Computed values

We ran r2SCAN+rVV10 on Na2PdTe (P-3m1) and found that its ΔH_f is -0.6 eV per atom.